We ran r2SCAN on LiAg₅Cl₆ (No. 12) and found that its me* (DOS) is 0.32 m_e, its CB effective density of states at room temperature is 4.5e+18 cm⁻³, its energy distance from the lowest conduction band to the next is 2.72 eV, its valence-band hole effective mass is 1.5 m_e, its effective hole mass for density of states calculations is 4.2 m_e and its valence band effective density of states Nv at room temperature is 2.2e+20 cm⁻³.